Computed values

r2SCAN gives iridium-site tungsten (W_Ir) in A15 Nb₃Ir (1 in every 8 substituted) (remark: doubtful) an energy of substitution of 1.82 eV.
PET-OMat-S (machine-learned potential) predicts that Au substituting for Ni in CuAl2-type Ta2Ni (I4/mcm) (1 in 8) has an energy of substitution of 1.04 eV.
r2SCAN predicts that tantalum-site lead (Pb_Ta) in TaW₇ (No. 123) (1 in every 4 substituted) has an energy of substitution of 3.87 eV.
MACE-MPA-0 (machine-learned potential) predicts that chromium-site molybdenum (Mo_Cr) in VCr₂Mn₃ (No. 123) (1 in every 8 substituted) has an energy of substitution of 0.30 eV.
optB88-vdW gives gallium-site tin (Sn_Ga) (site 3 of 3) in Ca₂Cu₃ZnGa₄ (No. 115) (1 in every 16 substituted) (remark: doubtful: it includes the strain energy of another functional's geometry) an energy of substitution of 0.28 eV.
r2SCAN+D3(BJ) predicts that sulfur-site bismuth (Bi_S) (site 3 of 4) in Hf₃PtS₈ (No. 12) (1 in every 24 substituted) has an energy of substitution of 2.61 eV.
rev-vdW-DF2 gives bismuth-site mercury (Hg_Bi) (site 1 of 2) in GeBi₄Te₇ (No. 164) (1 in every 12 substituted) an energy of substitution of 1.08 eV.
r2SCAN predicts that Ge substituting for Si in SnSiO4 (Cmmm) (1 in 4) has an energy of substitution of 2.71 eV.
PET-OMat-S (machine-learned potential) predicts that antimony-site phosphorus (P_Sb) (site 1 of 2) in Zr₂TiNi₄Sb₄ (No. 121) (1 in every 12 substituted) has an energy of substitution of 0.01 eV.
r2SCAN+rVV10 gives niobium-site tantalum (Ta_Nb) (site 1 of 3) in Nb₅WC₂N₄ (No. 44) (1 in every 10 substituted) an energy of substitution of -0.03 eV.
optB88-vdW gives Ge substituting for Se (site 1 of 4) in TaSe2 (P-6m2) (1 in 24) (remark: doubtful: it includes the strain energy of another functional's geometry) an energy of substitution of 2.60 eV.
LDA predicts that Si substituting for Ge in Mg2AgGeTe4 (I-42m) (1 in 5) (remark: doubtful: it includes the strain energy of another functional's geometry) has an energy of substitution of 0.08 eV.